BiInS₃ (space group #12) was studied in PET-OMAD-S+D3(BJ) (machine-learned potential), where its E_f equals -0.54 eV atom⁻¹. Pb2HgSnSe4 (space group R-3m) was studied in DFT-PBEsol, where its E_f equals -0.39 eV atom⁻¹. Within DFT-PBEsol, NbCuGe (space group #139) is found to have an E_f of -0.36 eV atom⁻¹. TaW₂Si₂C₅ (space group #156) was studied in BLYP (remark: doubtful: it includes the strain energy of another functional's geometry), where its E_f equals 0.13 eV atom⁻¹. Within PET-OMat-S (machine-learned potential), Al₄AuAg₃ (space group #123) is found to have an E_f of -0.07 eV atom⁻¹. Within rev-vdW-DF2, AgRb₂Cs₃Sb₂ (space group #166) is found to have an E_f of -0.44 eV atom⁻¹. Within BLYP, Ag₃Cs₃Sb₂ (space group #166) (remark: doubtful: it includes the strain energy of another functional's geometry) is found to have an E_f of -0.42 eV atom⁻¹. Within RPA@r2SCAN, BeSrPH (space group #156) is found to have an E_f of -0.88 eV atom⁻¹. SnIn₃Ag₂ (space group #42) was studied in DFT-PBEsol, where its E_f equals -0.06 eV atom⁻¹. SnCu₂Ag₂ (space group #107) was studied in r2SCAN-L, where its E_f equals 0.15 eV atom⁻¹. Within r2SCAN+SOC, Al₃In₂MgY₃La₃ (space group #44) is found to have an E_f of -0.45 eV atom⁻¹. Ca₂C (space group #225) was studied in MS2, where its E_f equals 0.35 eV atom⁻¹. Within DFT-r2SCAN, AuPt (space group #194) is found to have an E_f of 0.04 eV atom⁻¹. Within optB88-vdW, Al₃Ag₂Ba (space group #191) is found to have an E_f of -0.30 eV atom⁻¹. Within DFT-r2SCAN, MoBa₃O₆ (space group #12) is found to have an E_f of -2.79 eV atom⁻¹. GaIn₂N₃ (space group #156) was studied in PET-OMat-S (machine-learned potential), where its E_f equals -0.08 eV atom⁻¹. Sn₅SrTe₆ (space group #12) was studied in r2SCAN+rVV10+SOC, where its E_f equals -0.53 eV atom⁻¹. Within BEEF-vdW, HfIr2B2 (space group I4/mmm) is found to have an E_f of -0.64 eV atom⁻¹. TaRuRh2 (space group P4/mmm) was studied in DFT (LDA) (remark: doubtful: it includes the strain energy of another functional's geometry), where its E_f equals -0.47 eV atom⁻¹. Within DFT-HSE06, Sn₃Rh₃Zr₃Li₂Na (space group #44) is found to have an E_f of -0.81 eV atom⁻¹. hexagonal Li₃Sb was studied in PBEsol+D3, where its E_f equals -0.65 eV atom⁻¹. Ag3AuIn8 (space group Pm-3m) was studied in OFR2 (remark: doubtful: it includes the strain energy of another functional's geometry), where its E_f equals -0.11 eV atom⁻¹. Within DFT (LDA), CuAgLa₂ (space group #38) is found to have an E_f of -0.14 eV atom⁻¹. Within DFT-r2SCAN, Bi₂PbO₄ (space group #166) (remark: doubtful: it includes the strain energy of another functional's geometry) is found to have an E_f of -1.17 eV atom⁻¹.